compound; symmetry; case; functional; remark; result
Hg2ORb4; C2/m; (110) surface, d_slab = 4.1 Å; HISS; -; electronic density of states near the Fermi level (within about 0.2 eV) 0.615 states/eV per atom
WAl5; P6322; Ge substituting for Al (site 1 of 3), 1 in 40; HSE06; doubtful: it includes the strain energy of another functional's geometry; substitution energy E_sub 0.97 eV
Al6Ge5; R-3c; Si at the Al position, on 1 of 24 sublattice sites; PET-MAD-S 1.6 (machine-learned potential); -; substitution energy E_sub 0.74 eV
Cu2Ni2Ru; R-3m; (11-20) surface, d_slab = 5.1 Å; PBEsol; -; work function 4.53 eV
Au3Hf2Rh; P4mm; -; SCAN; -; electronic density of states near the Fermi level (within about 0.4 eV) 0.399 states/eV per atom
Sb2SiZr6; P31m; Ta at the Zr position (12-fold site), on 1 of 18 sublattice sites; PBEsol; -; substitution energy E_sub 0.88 eV
Zr2Ni3CuGa2; P3m1; Pb substituting for Ga (next to 3 Cu and 3 Ni), 1 in 8; PBEsol; -; substitution energy E_sub 1.42 eV
IrGa2; P-62m; (10-10) surface, 6.1 Å film; HISS; -; computed electronic band gap 0.00 eV
BCuHg2S2Se2; P1; -; r2SCAN; -; ΔE_mix vs. I-4 CuHg2BS4 and I-4 CuHg2BSe4 -0.038 meV per atom
C2HfP2Zr5; Amm2; -; PET-OMAD-S (machine-learned potential); -; average volume per atom 16.1 Å^3/atom
Fe4InTa; F-43m; neutral In antisite on the Fe site, cell size N_atoms = 24; r2SCAN; -; "electronic density of states near the Fermi level (within about 0.4 eV) 0.623 states/eV per atom; spin polarization near the Fermi level -12.81 %; total magnetic moment per cell 30.77 Bohr magnetons; maximum site-projected spin moment 2.481 Bohr magnetons"
Y3Au4Ga2; C2/m; (001) surface, 7.7 Å film; HISS+SOC; doubtful: it includes the strain energy of another functional's geometry; E_surf 1.16 J/m2
Pd6Cu2Ge; P-62m; -; PBEsol; without LO-TO splitting; top zone-centre optical mode 237 cm⁻¹
Sb3Ti2Zr3; P63/mcm; -; rev-vdW-DF2; -; electronic density of states near the Fermi level (within about 0.4 eV) 0.913 states/eV per atom
AlPdY4Zn2; -; film, in (10-10) orientation,, thickness ≈ 7 Å, indexed as {211} in the underlying cubic cell, In substituted for the outermost Al; HSE06; -; computed electronic band gap 0.00 eV
Al3As2InP2; Cm; -; PBEsol; -; computed electronic band gap 1.38 eV